## FeSb2, (010)-oriented slab, about 13 Å thick
DFT (PBEsol) results
remark: doubtful
WF: 4.69 eV

## Ag3Cd (P63/mmc), (0001) surface, 9.6 Å film
r2SCAN meta-GGA results
remark: doubtful
average DOS within approximately ±0.2 eV of the Fermi level: 0.307 states/eV per atom

## PtS2 (P-3m1)
r²SCAN+rVV10 results
remark: doubtful: it relaxed to a cell whose proportions differ from the given one's by over 8%
reciprocal of the direction-averaged inverse hole effective mass: 1.230 m_0

## InGaNAs (R3m), (11-20) surface, 3.6 Å film
DFT-LDA results
conduction band minimum below the vacuum level: 4.01 eV